Calculated properties

formula, space group, theory, remark, result
Ba4HoPt3O12, C2/m, DFT (r2SCAN), 4f levels left out, Fermi-level DOS including spin-orbit effects 0.39 per eV per atom
Eu2SI, R-3m, r2SCAN+rVV10, -, Fermi-level DOS including spin-orbit effects 0.35 per eV per atom
HfRh5Ge, P4/mmm, DFT (r2SCAN), -, Fermi-level DOS including spin-orbit effects 0.73 per eV per atom
La2Pd6Au, P-3m1, DFT (r2SCAN), -, Fermi-level DOS including spin-orbit effects 0.25 per eV per atom
La2PtGa2, C2/m, DFT (r2SCAN), -, Fermi-level DOS including spin-orbit effects 0.73 per eV per atom
Hf4Co2Bi5, P2/m, r2SCAN+rVV10, -, Fermi-level DOS including spin-orbit effects 0.50 per eV per atom
Sr2PtAgIn4, Amm2, DFT (r2SCAN), -, Fermi-level DOS including spin-orbit effects 0.38 per eV per atom
YPt3Zn2, P6/mmm, DFT (r2SCAN), -, Fermi-level DOS including spin-orbit effects 0.43 per eV per atom; cohesive energy per atom with spin-orbit coupling (SOC) 4.59 eV/atom
LiNpRh2, P4/mmm, DFT (r2SCAN), -, Fermi-level DOS including spin-orbit effects 0.62 per eV per atom
Sc2AuAl, P4/mmm, DFT (r2SCAN), -, Fermi-level DOS including spin-orbit effects 0.52 per eV per atom
Sc3ZrAu4, R-3m, DFT (r2SCAN), -, Fermi-level DOS including spin-orbit effects 0.84 per eV per atom
Ac2CuMnO6, C2/m, r2SCAN+U, -, Fermi-level DOS including spin-orbit effects 0.11 per eV per atom
HfCoSi, Pnma, DFT (r2SCAN), -, Fermi-level DOS including spin-orbit effects 0.41 per eV per atom; cohesive energy per atom with spin-orbit coupling (SOC) 5.91 eV/atom
NpAsTe, P21/m, r2SCAN+rVV10, -, Fermi-level DOS including spin-orbit effects 0.30 per eV per atom
TaPd6Cu, P4/mmm, DFT (r2SCAN), -, Fermi-level DOS including spin-orbit effects 0.64 per eV per atom
Ti10In3Sb3, P-62m, DFT (r2SCAN), -, Fermi-level DOS including spin-orbit effects 0.63 per eV per atom
LiAcMgPt2, I-4m2, DFT (r2SCAN), -, Fermi-level DOS including spin-orbit effects 0.38 per eV per atom
Pd4PtAu, P4/mmm, DFT (r2SCAN), -, Fermi-level DOS including spin-orbit effects 1.21 per eV per atom
LaY6Te8, Fm-3m, r2SCAN+rVV10, -, Fermi-level DOS including spin-orbit effects 0.39 per eV per atom
TaNb2Mn9, R-3m, DFT (r2SCAN), -, Fermi-level DOS including spin-orbit effects 0.75 per eV per atom; cohesive energy per atom with spin-orbit coupling (SOC) 4.02 eV/atom
Ru2Zn3Sn2, Pnma, DFT (r2SCAN), -, Fermi-level DOS including spin-orbit effects 0.27 per eV per atom
Hf3Rh, P4/mmm, DFT (r2SCAN), -, Fermi-level DOS including spin-orbit effects 0.92 per eV per atom; cohesive energy per atom with spin-orbit coupling (SOC) 6.29 eV/atom
Y6BiP2Te3, C2/m, r2SCAN+rVV10, -, Fermi-level DOS including spin-orbit effects 0.28 per eV per atom
Ca3Sn4Te8, C2/m, r2SCAN+rVV10, -, Fermi-level DOS including spin-orbit effects 0.23 per eV per atom